Task: estimate the r²SCAN+D4 result for Mo2O5Cl2 (P-1).
Answer: theoretical monolayer E<sub>g</sub>,dir − E<sub>g</sub> 0.18 eV, depth of the highest occupied state below the vacuum level in an isolated layer 8.57 eV, vacuum level difference across the freestanding monolayer 0.00 eV, theoretical band gap increase from bulk to freestanding monolayer 0.03 eV and net magnetic moment per unit area of a freestanding monolayer 0 μB per nm²